Simulation summary

Within PET-OMat-S (machine-learned potential), CoPdO2 delafossite (uniaxial [11-20] strain of -0.5%) is found to have an average volume per atom of 10.5 Å3/atom.
Sr2MnO4 (I4/mmm) was studied in WC (remark: not the ground state; doubtful), where its DOS within ~0.2 eV of E_F equals 0.092 states/eV per atom and its spin polarization P close to the Fermi level equals 99.64 %.